Calculated properties

Calculations on Co<sub>4</sub>IrGa<sub>5</sub> (space group P4/mmm, No. 123) with r2SCAN yield a reflectance (450 nm) of 43 %, a reflectance (550 nm) of 48 %, a reflectance (633 nm) of 48 % and a reflectance (650 nm) of 49 %.

Calculations on La<sub>21</sub>Cr<sub>8</sub>Sn<sub>7</sub>C<sub>12</sub> (space group R3m, No. 160) with r2SCAN yield an electrons per atom (filled shells, Sn 5s) of 1.4, a band centre from the Fermi level (filled shells, Sn 5s) of -6.72 eV, an electrons per atom (filled shells, Sn 5p) of 3.2, a band centre from the Fermi level (filled shells, Sn 5p) of -1.28 eV, an electrons per atom (filled shells, C 2p) of 3.2 and a band centre from the Fermi level (filled shells, C 2p) of -2.88 eV.

Calculations on RaRuCl<sub>6</sub> (space group C2/c, No. 15) with r2SCAN+rVV10 yield a field gradient Vzz (Ra) of 5.84 ×10²¹ V/m², a field gradient's asymmetry (Ra) of 0.63, a field gradient Vzz (Ru) of 16.8 ×10²¹ V/m², a field gradient's asymmetry (Ru) of 0.09, a quadrupole coupling size (Ru) of 187 MHz and a highest NQR line (Ru) of 56.1 MHz.

With r2SCAN+U+rVV10 shifted to the HSE06 gap, we obtain for MoBr<sub>3</sub> (molybdenum tribromide) (space group P6<sub>3</sub>/mcm, No. 193) a refractive index at long wavelengths of 2.18, an electronic permittivity of 4.73, a refractive index at 589 nm of 2.30, a birefringence at long wavelengths of 0.174, a birefringence at 589 nm of 0.221 and a Abbe number of 11.

Calculations on C<sub>10</sub>H<sub>20</sub>CaN<sub>2</sub>O<sub>8</sub>S<sub>2</sub> (space group P-1, No. 2) with HSE06 yield a calculated least direct gap of 6.74 eV and a calculated band gap with spin-orbit coupling of 6.74 eV.

With r2SCAN, we obtain for TiRh<sub>3</sub>Zn<sub>2</sub> (space group P4/mmm, No. 123) an interband ε2 (0.5 eV) of 65, an interband ε2 (0.75 eV) of 36, an interband ε2 (1 eV) of 32, an interband ε2 (1.25 eV) of 26, an interband ε2 (1.5 eV) of 25 and an interband ε2 (2 eV) of 19.

Calculations on Ag5Sb4 (space group I4/mmm) with r2SCAN yield a mean Bader charge (Ag) of -0.03 e and a mean Bader charge (Sb) of 0.04 e.

With r2SCAN, we obtain for BaCa<sub>3</sub>Au<sub>4</sub> (space group P4/mmm, No. 123) a mean Bader charge (Ba) of 1.17 e, a mean Bader charge (Ca) of 1.39 e and a mean Bader charge (Au) of -1.34 e.